First-principles data

Co2PdNiGe8 (space group #5) by DFT (PBEsol) → average volume per atom 14.9 Å3/atom
CoNi2Al2 (space group I4/mmm), (001) surface, 14.4 Å film by DFT (PBEsol) → work function φ 4.89 eV
ordered GaP0.75Sb0.25 (space group #121), neutral antisite Ga on the P sublattice (site 2 of 2), 32-atom supercell by hybrid DFT (HSE06) → calculated largest eigenvalue gap in the neighborhood of the Fermi level 0.333 eV, calculated electronic gap between occupied and empty levels 0.000 eV
orthorhombic SrSnO3 (space group #62), Bi dopant on a Sr site, site fraction 1/8 by hybrid DFT (HSE06) → calculated largest eigenvalue gap in the neighborhood of the Fermi level 3.092 eV, calculated electronic gap between occupied and empty levels 0.000 eV [measured: undoped SrSnO3 (Pnma): band gap = 4.16 eV]
La3Cu2Al3 (space group P21/m), Pb substituting for Al (9-fold site), 1 in 12 by SOGGA → mean density of states in a window of roughly ±0.4 eV centred on E_F 0.812 states/eV per atom
In3Ga3Al2As8 (space group Cm), Si substituting for Al (site 1 of 2), 1 in 6 by DFT (r2SCAN) (remark: doubtful: it includes the strain energy of another functional's geometry) → substitution energy 2.05 eV
In2Ga3AsSb4 (space group #44) by hybrid DFT (HSE06) → calculated min. direct gap 0.309 eV, harmonic mean of the directional hole effective masses 0.056 m_e
Cd3S2Se (10-10) (space group #186), 7.3 Å thick film by HSE12s → electron affinity χ 4.00 eV
NiIn3 (space group #136) by PET-OMat-S (machine-learned potential) → E_f -0.06 eV per atom
ScSbO4 (001) (space group #14), 5.3 Å thick film by HISS → ionization potential 8.73 eV
LaInAl (space group #62) by hybrid DFT (HSE06) → bulk modulus B_0 62 GPa
inverse Heusler Fe2CoAl (110), 9.9 Å thick film by optB88-vdW → net magnetization 1.33 μB per atom
SrCu3Ge2 (space group #194) by r²SCAN+SOC → mean density of states in a window of roughly ±0.4 eV centred on E_F 0.381 states/eV per atom
CdHg3ZnTe5 (space group Cm), neutral Hg vacancy (site 1 of 3), 30-atom cell, from the pure elements by DFT (LDA) (remark: doubtful: it includes the strain energy of another functional's geometry) → formation energy 2.02 eV
cubic Laves phase TaCr2, Au dopant on a Ta site, site fraction 1/8 by MACE-MPA-0 (machine-learned potential) → substitution energy 1.22 eV
MgPt3 (space group Pm-3m), (111) surface, 11.3 Å film by DFT (r2SCAN) → work function φ 4.87 eV
Al2Se2S3 (space group #12) by SevenNet-0+D3(BJ) (machine-learned potential) → isotropic shear modulus μ (Hill approximation) 15.03 GPa, Young's modulus E in the Hill approximation 37.97 GPa, highest Γ-point phonon frequency of the simulation cell 440.2 cm^-1, VRH Poisson's ratio 0.263
PbCdSn2Te2Se2 (space group #47) by DFT (PBEsol) (remark: doubtful: the cell and its end members may not have kept one structure) → mixing energy relative to PbCdSn2Se4 and PbCdSn2Te4 in the Pmmm structure 40.30 meV per atom
Zr4SnC2Sb (space group #187) by hybrid DFT (HSE06) → mean density of states in a window of roughly ±0.4 eV centred on E_F 0.351 states/eV per atom
Ti5Te4 (space group #87), Ce dopant on a Ti site (12-fold site), site fraction 1/15 by hybrid DFT (HSE06) → mean density of states in a window of roughly ±0.4 eV centred on E_F 0.522 states/eV per atom
Fe4Rh5Zn (110) (space group #123), 8.4 Å thick film by HSEsol → work function φ 4.71 eV
Zr2Sn3Se10 (space group #12), 2D form, 1-layer by HSE06+D3 → calculated electronic band gap 1.35 eV
La4MnOSe6 (space group P63mc), Sr substituting for La (site 1 of 2), 1 in 8 by hybrid DFT (HSE06) (remark: doubtful: it includes the strain energy of another functional's geometry) → substitution energy 2.17 eV
Zr2TaWC4 (space group #10), neutral antisite Ta on the W sublattice, 32-atom supercell by vdW-DF-C09 → mean density of states in a window of roughly ±0.4 eV centred on E_F 0.294 states/eV per atom